| Formula | Symmetry | System | Functional | Longest distance from Cu to its first shell of neighbours [Å] | Mean transverse strain [%] |
|---|---|---|---|---|---|
| CuSn4 | Ccce, no. 68 | -2% axial strain in the [010] direction | DFT-PBEsol | 2.775 | 0.622 |